Formula & Space group & System & Method & Conduction-band effective mass [mₑ] \\
\hline
ZrGe3Si2N8 & C2 & - & DFT (PBEsol) & 0.35 \\
wurtzite AlN & P63mc & +1% uniaxial strain along [0001] & DFT (PBE) & 0.29 \\